* NiIr2La2 (space group C2/m), neutral H at an interstitial site, 30-atom cell, chemical potentials of the pure elements: SevenNet-l3i5 (machine-learned potential) E_f -0.1 eV
* IrCaO3 (space group R-3), (0001) slab, thickness t = 4.8 Å: optB88-vdW magnetic moment 0.2 μB/atom
* U2RuC2 (space group I4/mmm), (001) surface, 6.2 Å film: r2SCAN calculated energy band gap 0.0 eV
* Ga4YbMg (space group P-6m2), (11-20) slab, thickness t = 6.5 Å: PBEsol (remark: doubtful: the cells may differ in a second way, such as a distortion that only some of them made, so their differences needn't come from the stated change) surface energy σ 1.0 J m-2